DFT results

r2SCAN+rVV10 predicts that the reaction N-Al(NH2)(OiPr)* + NH3 → N-Al(NH2)2* + iPrOH (co-reactant's ligand exchange; following N-H* + AlMe2(OiPr) → N-AlMe(OiPr)* + CH4 and then N-AlMe(OiPr)* + NH3 → N-Al(NH2)(OiPr)* + CH4; the grafted Al is bonded to one N and two NH2 of the surface) on β-Si3N4(0001) (NH2: 6.0/nm², NH: 6.0/nm²) (1.50 nm² supercell) (remark: not checked against measurements) has a reaction energy with reactants and products at infinite separation of 1.05 eV, an energy of reaction ΔEr at the most favourable site studied (reactants and products both separated) of 0.82 eV, a reaction energy ΔEr before product desorption, referenced to the separated reactants of 0.24 eV and an energy change on desorption of the product molecule (adsorbed → gas) of 0.81 eV.
PBEsol on HSE06 geometries gives interstitial Ir in α-quartz SiO2 [P3221] (charge +2, spin 1/2, about C1 symmetry, nucleus: Ir with 5 O at 2.01 to 2.47 Å, part of the defect and with the most spin) (remark: transition-metal guests' couplings missed their lab check; much of the isotropic part may be the PAW potential's error; the PAW potential made test molecules' isotropic parts too large; the orbital term is left out, and may be large; the isotropic part lacks core polarization) a ¹⁹³Ir isotropic hyperfine parameter a of 228 MHz.
harmonic transition-state theory on r2SCAN+rVV10//rev-vdW-DF2 gives the reaction SiH3N(C(CH3)(NCH(CH3)2))(CH(CH3)2)* → SiH2N(C(CH3)(NCH(CH3)2))(CH(CH3)2)* + H* on Si-terminated CoSi2(111) (remark: the same calculation in rev-vdW-DF2 missed its lab check on barriers; a lower, chelated state may have been missed) a log10 of the rate constant of the forward reaction in s⁻¹ at 200 °C of 9.2, a log10 of the rate constant of the forward reaction in s⁻¹ at 300 °C of 9.7 and a log10 of the rate constant of the forward reaction in s⁻¹ at 400 °C of 10.0.
RPBE//r2SCAN+rVV10 gives S-adsorbed Rh(100) (θ = 10.5 S/nm², initially adsorbate-free surface) (1.15 nm² surface cell) (remark: a rebuilt layer, which a real surface needn't reach; r2SCAN+rVV10 missed its lab check on level shifts; r2SCAN+rVV10's magnetism here may be an artefact) an E_vac − EF of 5.13 eV and a work function change relative to the unmodified surface of 0.21 eV.
rev-vdW-DF2//r2SCAN+rVV10 gives the reaction O-H* + O-Zr(OH)3* → (O)2Zr(OH)2* + H2O (condensation; following O-H* + ZrCl4 → O-ZrCl3* + HCl and then O-ZrCl3* + H2O → O-ZrCl2(OH)* + HCl and then O-ZrCl2(OH)* + H2O → O-ZrCl(OH)2* + HCl and then O-ZrCl(OH)2* + H2O → O-Zr(OH)3* + HCl; the grafted Zr is bonded to one O and two OH of the surface) on hydroxylated α-Al2O3 (0001) with a bridging OH density of 15.3 nm⁻² (1.37 nm² supercell) (remark: not checked against measurements) an Ea of 0.63 eV, a reverse barrier from the adsorbed products of 0.31 eV and an effective activation barrier E_eff (maximum height of any state above any preceding state, desorption included) of 1.31 eV.
DD-r2SCAN predicts that Zn on the Y site (Zn_Y) in cubic yttrium sesquioxide [Ia-3] (yttrium site having 6 oxygen neighbours, mean distance 2.28 Å, excess of spin-up over spin-down worth 1 μB at charge -2 and 0 μB at charge -3) (remark: it has rearranged away from the named sites; one charge is never the lowest (negative U); the host also self-traps holes; such values missed their lab check) has a vertical photoluminescence energy for hole capture at charge -3 of 4.46 eV.
HISS predicts that Mg on the Si site neighboring a C self-interstitial (Mg_Si–C_i) in 4H-carborundum (Si k-site, spin moment 0 μB at q = +2, 1 μB at q = +1, not the ground-state structure at q = +2 but a metastable one) (remark: it has rearranged away from the named sites; the same atoms are lower as another defect; this method missed its lab check) has a double donor level (2+/+) above Ev of 0.50 eV and a double donor level (2+/+) below Ec of 3.18 eV.
LAK with a full core hole on r2SCAN geometries gives an O atom (neighbours Ga at 1.86 Å (which has 4 O), Ga at 2.09 Å (6 O), In at 2.19 Å (6 O), In at 2.40 Å (6 O)) in amorphous InGaO_x (In/Ga = 3/1) (defect-free quenched model 6 in its rearranged, lower-energy state, convolved with a 1 eV broadening function, energy axis calibrated on the observed ZnO peak) (remark: such values missed their lab check; a learned potential made the glass) an O K-edge absorption onset at a cross section of 0.25 Mb of 531.86 eV, an O K-edge absorption centroid position in the 528–548 eV window of 538.62 eV, an O K-edge NEXAFS peak position (1st of 6) of 533.4 eV, an E_peak (O K-edge XAS, 2nd of 6 peaks) of 535.1 eV, an energy position of peak 3 of 6 in the O K-edge absorption spectrum of 537.1 eV and an O K-edge XAS peak position (4th of 6 peaks) of 539.3 eV.
DD-PBE0 on HSE06 geometries predicts that Na on the Al site (Na_Al) in w-aluminium nitride (charge -1, spin 1/2, about Cs symmetry, nucleus: Al with 4 N at 1.87 to 1.88 Å, 1.88 Å from the atom with the most spin, mean of 2 alike) (remark: the isotropic part lacks core polarization) has an isotropic component of the aluminum-27 hyperfine interaction of -28.5 MHz and a b(²⁷Al) = (A∥ − A_iso)/2 of 1.00 MHz.
rev-vdW-DF2//r2SCAN+rVV10 gives SF6 adsorbate on the clean (110) face of rutile-structured SnO2 (molecular adsorption, coverage 0.78 nm⁻²) (remark: not checked against measurements; depends on the slab's thickness) an adsorption energy (negative if bound) of -0.33 eV.
r2SCAN+rVV10 predicts that an adsorbed Sb monomer on ML 1T-HfS2 (remark: not checked against measurements) has an E_ads (vs. isolated atom, negative = bound) of -0.480 eV.
RPBE ΔSCF on r2SCAN+rVV10 geometries predicts that a surface Ti atom (bonded to 3 N, and to 3 O of the adsorbate; 0.1 Å above the adsorbate-free surface's top heavy atom) beside reacted RuO4 (split into Ru (on Ti) and 4 × O (on Ti)) on bare TiN(111), ending in Ti (adsorbed at an areal density of 1.08/nm²) (remark: its lab check passed, but had no case like this; other products may be lower) has a Ti 2p3/2 core-level shift with respect to the substrate line of 0.54 eV.
HISS gives an N vacancy in the near-interface region of Si3N4 on polar-face Al0.25Ga0.75N (at 1.4 Å into Al0.25Ga0.75N off interface 1, the Al0.25Ga0.75N (0001) metal-polar face bordering Si3N4, with bonds to 4 Ga) (remark: one site in one model; shallow levels aren't counted) an equilibrium charge state with EF = E_VBM of Al0.25Ga0.75N of 3 e and a charge state with the lowest formation energy for EF at the CBM of Al0.25Ga0.75N of -1 e.
PBEsol ΔSCF on r2SCAN+rVV10 geometries predicts that a Cl atom (in ClF; bonded to F, and to Pt of the surface) of reacted ClF3 (split into ClF (on Pt) and 2 × F (on Pt)) on uncovered (111) face of platinum (adsorbed at an areal density of 0.94/nm²) (remark: its lab check passed, but had no case like this; other products may be lower) has an EB(Cl 2p3/2) (EF = 0, calibrated to one experimental line) of 199.48 eV.
r²SCAN gives an isolated [110] nanowire with a diameter of 0.44 nm, made of AlMo3 [Pm-3n] (7 atoms/cell, cell formula Al2Mo5) (remark: magnetic here, unlike the bulk, perhaps spuriously; functionals differ widely on its moments) an electronic DOS per atom at the Fermi energy (smearing applied, Fermi energy in the bandgap) of 0.0487 states/(eV atom).
GGA-PBEsol gives cobalt metal (Co) [P63/mmc] (relaxed [0001] tensile loading at a fixed hydrostatic pressure of −2 GPa, stress and strain measured from equilibrium at that pressure) (remark: past the first instability in PBEsol) a H(ε = 27.5%) − H(ε = 0) in tension of 498.5 meV per atom, a H(ε = 30%) − H(ε = 0) in tension of 557.6 meV per atom and a H(ε = 32.5%) − H(ε = 0) in tension of 615.8 meV per atom.
rev-vdW-DF2//r2SCAN+rVV10 gives the etch step (*Si)3Si(OH) + H2O(g) + H2O(g) → (*Si)2Si(OH)2 + *SiH + H2O(g) (H2O breaking the Si-Si back bond, with a second H2O as the proton's relay) on Si(111) surface with each topmost Si atom capped by a single OH (1.15 nm² surface cell) (remark: not checked against measurements) an E_coads (both molecules before reaction, negative when bound) of -1.69 eV, a ΔE_rxn with reactants and products at infinite separation of -0.28 eV, an energy of reaction for the most favourable site examined, with reactants and products at infinite separation of -0.45 eV and a reaction energy before product desorption (relative to isolated reactants) of -1.05 eV.
RPBE ΔSCF on r2SCAN+rVV10 geometries gives a surface Ta atom (bonded to 10 Ta, and to 3 C and N of the adsorbate; 0.1 Å above the adsorbate-free surface's top heavy atom) beside intact adsorbed pyridine on bare Ta(110) (coverage 0.81 per nm²) (remark: its lab check passed, but had no case like this) an EB(Ta 4f7/2) (EF = 0, calibrated to one experimental line) of 22.14 eV and a Ta 4f7/2 core-level shift with respect to the substrate line of 0.57 eV.
DD-PBE0 on HSE06 geometries predicts that W on the Ga site (W_Ga) in wurtzite gallium mononitride (charge q = +1, electron spin 1, symmetry ≈ C_3v) has a spin population summed over all Ga atoms of 0.19 electrons, a spin population summed over all N atoms of 0.38 electrons and a spin population summed over all W atoms of 1.43 electrons.
rev-vdW-DF2 predicts that an ordered monolayer of the phosphonic acid C7H9O3P (R-PO(OH)2 → RPO3H* + ½ H2, R = benzyl) on adsorbate-free RuAl(110) (packing density 3.19 molecules/nm², 2 per supercell) (remark: this kind of calculation missed its lab check; r2SCAN+rVV10's magnetism here may be an artefact; such tilts were far too large) has an avg. tail tilt vs. surface normal of 60 deg.
r2SCAN+rVV10 gives I41/amd TiO2 (anatase) as a freestanding (101) slab 6 cation layers thick (dopants in the second cation layer: 1 Hf for Ti in a bare 2×1 cell of 39 Å²) (remark: not checked against measurements) a solution energy (taking up monoclinic HfO2 and giving off rutile TiO2) of 0.495 eV per Hf and a change in the vacuum level difference across the slab relative to the undoped slab (surface closer to the dopants minus surface farther away) of 0.10 eV.
HSE gives a near-interface hydrogen interstitial in SiO2/4H-SiC(11-20) (d = 6.8 Å into 4H-SiC (interface 1), q = +1: 1 C + 1 Si bonded, q = -1: 4 Si bonded) (remark: one site in one model) a total spin magnetic moment (q = 0) of 1 μ_B, an IAO partial charge on H (charge state 0) of 0.02 e and a largest Hirshfeld atomic magnetic moment, on H, in charge state 0 of 0.28 μ_B.
RPBE//rev-vdW-DF2 gives the step Si2H6* → SiH3SiH2* + H* on O-precovered CsCl-type RuSi(110) (Ru/Si termination, 13.4 O nm⁻²) (surface cell area 0.97 nm²) (remark: the layer has a lower arrangement that the search missed; the saddle has no imaginary mode on a rigid slab; the surface itself rearranges; may include a further rebuilding of the surface; DFT didn't follow the whole path; it binds differently on the clean surface) a ΔETS relative to the clean surface (gas-phase reference for both) of 2.05 eV.
r2SCAN+rVV10 gives a RuAl(110)/FE-Hf0.5Zr0.5O2(001) (Pca2_1)/RuAl(110) junction at zero bias (short circuit) (8 cation planes thick, ordered alloy, CsCl-type RuAl strained to fit the film, abrupt single-domain model, polarization counted from cubic fluorite, with 1/2 O added and 1/2 H added for each outermost cation at its top interface, polarized toward the top interface, planes counted from the interface that the polarization points away from) (remark: not checked against measurements) an out-of-plane component of the cation–anion relative polar displacement for cation layer 2 of 0.29 Å, an out-of-plane component of the cation–anion relative polar displacement for cation layer 3 of 0.30 Å, an out-of-plane component of the cation–anion relative polar displacement for cation layer 4 of 0.30 Å, an out-of-plane component of the cation–anion relative polar displacement for cation layer 5 of 0.30 Å, an out-of-plane component of the cation–anion relative polar displacement for cation layer 6 of 0.30 Å and an out-of-plane component of the cation–anion relative polar displacement for cation layer 7 of 0.30 Å.
GGA-PBEsol gives the band of the bend of OH bonded to two Zr (mixed with the symmetric Zr-O stretch of OH bonded to two Zr; antisymmetric Zr-O stretch of OH bonded to two Zr; the 4th highest in wavenumber of 4 such; one mode per cell) at the reacting site before the step O-H* + SiMe3(NMe2) → O-SiMe3* + HNMe2 on hydroxylated monoclinic ZrO2(001), with 7.5 bridging OH per nm² (1.1 nm² cell) (remark: not checked against measurements; less sure, as it couples to atoms that were held) an absolute IR intensity A per cell (E-field perpendicular to the surface) of 0.5 km/mol.
rev-vdW-DF2 gives SiH3CH3 adsorbed on Ni-terminated δ-Ni2Si(100) (axes b < a < c) precovered with 7.6 CH3 per nm² (surface cell area 1.05 nm²) (remark: this method missed its lab check on clean surfaces) an adsorption energy E_ads (negative = bound) of -0.24 eV.
r2SCAN+rVV10 gives the band of the rock of CH3 bonded to Si (the higher in wavenumber of 2 such; 3 modes per cell) at the reacting site after the step SiMe3(NMe2) → SiMe3* + NMe2* on uncovered (100) face of copper (cell area 1.0 nm²) (remark: not checked against measurements; the product may have lower forms) an absolute IR intensity A per cell (E-field perpendicular to the surface) of 52 km/mol.
HSE gives Be on C's site next to O on C's site in C [Fd-3m] (net spin 0 μB at charge 0 and 1 μB at charge -1) an acceptor level (0/-) above Ev of 2.26 eV and an acceptor level (0/-) below Ec of 3.03 eV.
r2SCAN on r2SCAN+rVV10 geometries predicts that the reaction Zn-O + NH3 → Zn-NH2 + H-O of one molecule with one Zn-O bond in ZnSnO3 in non-crystalline form (at one representative 2.09 Å Zn–O bond, attacked Zn coordinated by 4 O, leaving O by 2 Sn and 1 Zn at 95° and 140° to that bond) (remark: barely checked against measurements; a learned potential made the glass; other bonds change too; probably about 0.2 eV too low, to judge by coupled cluster on molecules; the search is unsure in glasses with a metal) has a reaction barrier measured from the free molecule and the empty glass of 2.27 eV and an activation energy relative to the molecule's lowest-energy state next to the bond of 0.64 eV.
r2SCAN+rVV10 gives the band of the skeletal bend at CH bonded to two C and three Mo (the 5th highest in wavenumber of 5 such; one mode per cell) at the reacting site after the step Pt(MeCp)Me3 → Pt(MeCp)Me2* + Me* on bare Mo(110) (1.1 nm² cell) (remark: not checked against measurements; other bonds also changed, which the equation doesn't show; the product may have lower forms) an absolute IR intensity A per cell (E-field perpendicular to the surface) of 0.0 km/mol.
GGA-PBEsol gives the band of the Mo-Cl stretch of Cl bonded to Mo and Ru (one mode per cell) at the reacting site after the step MoO2Cl2 → MoO2Cl* + Cl* on Ru(0001), with a quarter layer of O in hcp hollows (2×2) (cell area 1.0 nm²) (remark: not checked against measurements; the product may have lower forms) an absolute IR intensity A per cell (E-field perpendicular to the surface) of 0.5 km/mol.
LAK on r2SCAN geometries gives an O atom (bonded to 1 In, 1 Ga and 1 Zn; to 1 In, 1 Ga and 2 Zn without the defect; 3.38 Å from the defect) at interstitial H (charge +1; as a hydroxyl; nearest metals Zn at 2.4 Å, Zn at 2.4 Å, Zn at 2.7 Å, In at 2.8 Å and Ga at 2.9 Å) in InGaZnO4 (amorphous, low density, 5.24 g/cm³) (remark: such values missed their lab check; a learned potential made the glass; includes a lasting rearrangement of the glass; the sign means little, as η is near 1) a ¹⁷O QCC (C_Q) of 4.24 MHz.